DFT results

At the r2SCAN level, B substituting for Si at the B20 CoSi(001)/N-terminated TiN(111) coincidence interface (solute on an Si site 1.8 Å from the interface, one per 1.15 nm², 6:15 cell match, 0° rotation, TiN strain 1.5% and -2.4%) (remark: not checked against measurements; an idealized interface, with no sites tried inside the TiN; r2SCAN probably overstates its magnetism; may not be fully relaxed; the host has moments that may be an artifact; the interface was relaxed in a higher electronic state) shows an E_seg relative to a substitutional site in bulk CoSi (negative if bound) of -0.63 eV.